DFT results

Calculations on Ga3RbS5 (P21/c, monoclinic) with r2SCAN+rVV10 yield an E_above_hull of 0.0 meV per atom, an E_coh of 3.84 eV/atom and a mass density of 3.40 g/cc.

With r2SCAN+rVV10, we obtain for KSrTaSe4 (P21/m) an E_above_hull of 0.0 meV per atom, an E_coh of 4.62 eV/atom, a mass density of 4.76 g/cc and an E_form (SOC) of -1.470 eV/atom.